Q: What does r2SCAN give for Mg on an interstitial site at the Shockley partial with a 30° angle between Burgers vector and dislocation line in elemental silicon (Fd3̄m) (Burgers vector 1/6⟨112⟩, line along ⟨110⟩, glide plane (111), core structure: glide set, with its core atoms paired along the line, one defect per 15.4 Å of line) (remark: not checked against measurements)?
A: The ε(+2/+1) − E_VBM,bulk at the core is 0.29 eV, the ε(+1/0) − E_VBM,bulk at the core is 0.63 eV and the charge transition level ε(+2/+1) in the bulk, relative to the VBM is 0.58 eV.

Q: What does RPBE give for off-center Cl on the Al site in Zr₄Al₃ (P6/mmm) (remark: not checked against measurements; it's magnetic in only some functionals)?
A: The formation energy relative to the most stable Cl site in the extreme Zr-rich limit, where a native defect has zero formation energy is 0.00 eV, the formation energy relative to the most stable Cl site in the extreme Al-rich limit, where a native defect has zero formation energy is 1.15 eV and the formation energy relative to the most stable Cl site, at the midpoint of the chemical potential range is 0.00 eV.

Q: What does HSE06+D3(BJ) give for an O dangling bond (backed by one Al) near the interface of amorphous Al2O3 on monolayer WSe2 (1.2 Å into the amorphous Al2O3 from interface 2) (remark: one site in one model; one charge is only metastable; the defect moves or rebonds away from this site; not converged with the cell's size; this method missed its lab check)?
A: The energy separation from the monolayer WSe₂ VBM up to the (+1/-1) transition level is -1.04 eV, the transition level below conduction band of monolayer WSe2 (+1/-1) is 2.79 eV, the (+1/-1) charge transition level above the VBM of amorphous Al₂O₃ is 1.18 eV and the trap depth below the conduction band of amorphous Al₂O₃, +1/-1 transition is 4.26 eV.

Task: estimate the HSE06 result for wurtzite-type GaN with scandium on 41.7% of the cation sites, segregated to every second (0001) plane (stress-free, Ga28Sc20N48 cell) (remark: not checked against measurements).
Answer: electromechanical coupling coefficient k_t² 7.0 %

Task: estimate the PBEsol + transition-state theory with r²SCAN vibrations result for RhSi (Pnma) (0.2 at.% excess Rh) (remark: the same calculation in r2SCAN missed its lab check on diffusion in compounds; a lower path may exist).
Answer: diffusion activation energy Q in the c direction at 300 °C for net transport of entire formula units (not tracer diffusion) 2.46 eV, log10[Df.u. (cm² s⁻¹)] for net mass transport, not tracer diffusion, at 100 °C, ∥ c -36.6, log10[Df.u. (cm² s⁻¹)] for net mass transport, not tracer diffusion, at 300 °C, ∥ c -25.0 and log10[Df.u. (cm² s⁻¹)] for net mass transport, not tracer diffusion, at 400 °C, ∥ c -21.8

Q: What does r²SCAN ΔSCF give for an O atom (of a hydroxyl; neighbours Ga at 1.93 Å (which has 4 O), In at 2.35 Å (6 O); H at 0.975 Å; 0.97 Å from the defect) at interstitial H (charge +1; as a hydroxyl; nearest metals Ga at 2.4 Å, In at 2.6 Å, In at 2.8 Å, Zn at 2.9 Å and Ga at 3.1 Å) in amorphous InGaZnO₄ quenched at 270 K/ps (remark: a learned potential made the glass; without the cell's charged background, about 0.2 eV higher per unit of positive charge)?
A: The O 1s core-level shift (CLS) from the mean O binding energy in the pristine film is 1.94 eV.

Task: estimate the PBEsol ΔSCF on r²SCAN+rVV10 geometries result for an N atom (bonded to 2 C and Si, and to Hf of the surface) of intact adsorbed SiMe3(NMe2) on amorphous HfO2 with 6.7 F per nm² (coverage 0.84 per nm²) (remark: not checked against measurements; one small patch, and a learned potential made the glass; the surface is metastable, as it has a lower form).
Answer: N 1s core-level shift (CLS) from the N site with 2 C and one Si as nearest neighbors in an isolated DMATMS molecule 1.04 eV

Q: What does rev-vdW-DF2 give for (2,4-dimethylpentadienyl)(ethylcyclopentadienyl)ruthenium adsorbed on bare Ru(0001) (coverage 0.99 per nm², intact) (remark: partly dissociated, with a bond stretched by over 18%)?
A: The shortest adsorbate Ru–surface Ru bond length is 2.59 Å.

Task: estimate the CCSD(T)//ωB97X-D3(BJ) result for gaseous InFCl2 (name: dichlorofluoroindium) (remark: not checked against measurements).
Answer: IE_v 12.20 eV, AIE 11.45 eV, E(neutral) − E(anion) with both at the neutral equilibrium geometry 1.19 eV, electron affinity (adiabatic) 2.41 eV and anion vertical electron detachment energy (VEDE) 3.50 eV

Q: What does HSE06 + Boltzmann transport with a constant relaxation time give for L21 Ni₂ZrIn (r2SCAN structure) (remark: the same calculation in r2SCAN missed its lab check on Hall coefficients for a constant mean free path; the mean Hall coefficient's sign depends on the scattering that is assumed)?
A: The ordinary Hall coefficient R0 in the weak-field limit at 295 K (negative for electron-like carriers) is 0.640 ×10⁻¹⁰ m³/C.

Task: estimate the harmonic transition-state theory on r²SCAN+rVV10//rev-vdW-DF2 result for the reaction Ir(EtCp)(chd)* → Ir(cyclo[CH2CHCHCHCHCH])(EtCp)* + H* on Ir(111) (chd: 1,3-cyclohexadiene) (remark: the same calculation in rev-vdW-DF2 missed its lab check on barriers).
Answer: 200 °C forward rate constant, log10(k/s⁻¹) 7.0, 300 °C forward rate constant, log10(k/s⁻¹) 8.2, 400 °C forward rate constant, log10(k/s⁻¹) 9.1, base-10 logarithm of the per-site reverse rate constant in s⁻¹ at 300 °C and unit coverages -17.6 and common logarithm of the reaction probability per molecule striking the surface from the gas at 300 °C 0.0

Q: What does HSE06 on r²SCAN geometries give for an O atom (bonded to 2 Ga and 1 Zn; 3.12 Å from the defect) (the lower in coupling of 2 such) at an O vacancy (charge +2; the missing O was bonded to 1 In and 2 Ga; nearest metals In at 2.2 Å, Ga at 3.0 Å, Ga at 3.0 Å, Zn at 3.1 Å and Ga at 3.4 Å) in amorphous In-Ga-Zn-O (In:Ga:Zn = 1:1:2) (remark: such values missed their lab check; a learned potential made the glass)?
A: The ¹⁷O C_Q is -4.03 MHz.